## amorphous In-Zn oxide (In:Zn = 2:1), In atom (bonded to 5 O; 3.42 Å from the defect) at an O vacancy (charge +2; the missing O was bonded to 3 In; nearest metals In at 2.0 Å, In at 2.5 Å, In at 3.4 Å, In at 3.5 Å and In at 3.7 Å)
LAK on r2SCAN geometries results
remark: such values missed their lab check, which had only other elements; a learned potential made the glass
¹¹⁵In quadrupole coupling C_Q (eQV_zz/h): 140 MHz

## In2O3 (amorphous), In atom (neighbours O at 2.12, 2.12, 2.14, 2.20, 2.25 and 2.38 Å; nearest metal In at 3.32 Å; 2.42 Å from the defect) at interstitial H (charge +1; as a hydroxyl; nearest metals In at 2.4 Å, In at 2.6 Å, In at 2.7 Å, In at 2.9 Å and In at 3.0 Å)
HSE06 on r2SCAN geometries results
remark: such values missed their lab check, which had only other elements; a learned potential made the glass
¹¹⁵In quadrupole coupling C_Q (eQV_zz/h): 181 MHz
ηQ: 0.54